Simulation summary

Crystal & Space group & System & Functional & Trap level Et − Ev (0/1-) [eV] & Trap level Et − Ev (1-/2-) [eV] \\
\hline
rutile germania & P42/mnm & Al on the Ge site paired with Al on the Ge site & r2SCAN & -0.03 & 0.31 \\